DFT (PBEsol) gives orthorhombic B$_{2}$NP (Pmn2$_{1}$, orthorhombic) (remark: without LO-TO splitting) a maximum zone-center phonon frequency (no LO-TO splitting) of 996 cm^-1. DFT (PBEsol) gives VNi6In (P4/mmm) (remark: without LO-TO splitting) a maximum zone-center phonon frequency (no LO-TO splitting) of 299 cm^-1. r2SCAN meta-GGA predicts that orthorhombic Cu$_{2}$MgSiSe$_{2}$Te$_{2}$ (Fmm2, orthorhombic) (remark: without LO-TO splitting) has a maximum zone-center phonon frequency (no LO-TO splitting) of 377 cm^-1. PET-OMat-S (machine-learned potential) gives β-tungsten monoboride (Cmcm, orthorhombic) (-1.2% strain applied along the [010] axis) (remark: without LO-TO splitting) a maximum zone-center phonon frequency (no LO-TO splitting) of 593 cm^-1. r2SCAN meta-GGA predicts that SnPb2CGe2 (I-4m2) (remark: without LO-TO splitting) has a maximum zone-center phonon frequency (no LO-TO splitting) of 414 cm^-1. r2SCAN meta-GGA predicts that ScIrGa2 (Cmcm) (remark: without LO-TO splitting) has a maximum zone-center phonon frequency (no LO-TO splitting) of 232 cm^-1. r2SCAN meta-GGA predicts that trigonal Ga$_{4}$Al$_{2}$PSb$_{5}$ (P3m1, trigonal) (remark: without LO-TO splitting) has a maximum zone-center phonon frequency (no LO-TO splitting) of 346 cm^-1. HISS predicts that Mg2La2Pd (I4/mmm) (remark: without LO-TO splitting) has a maximum zone-center phonon frequency (no LO-TO splitting) of 215 cm^-1. r2SCAN meta-GGA gives trigonal ordered Mg$_{0.25}$Cd$_{0.75}$S (P3m1, trigonal) (remark: without LO-TO splitting) a maximum zone-center phonon frequency (no LO-TO splitting) of 362 cm^-1. DFT (PBEsol) predicts that rhombohedral ordered HgS$_{0.5}$Se$_{0.5}$ (R3m, rhombohedral) (remark: without LO-TO splitting) has a maximum zone-center phonon frequency (no LO-TO splitting) of 244 cm^-1. r2SCAN meta-GGA predicts that tetragonal AgGaSiSe$_{4}$ (I$\bar{4}$, tetragonal) (remark: without LO-TO splitting) has a maximum zone-center phonon frequency (no LO-TO splitting) of 408 cm^-1. PET-OMat-S (machine-learned potential) predicts that orthorhombic GaInNAs (Pmn2$_{1}$, orthorhombic) (ε$_{biax}$ = -3% in the (001) plane) (remark: without LO-TO splitting) has a maximum zone-center phonon frequency (no LO-TO splitting) of 546 cm^-1.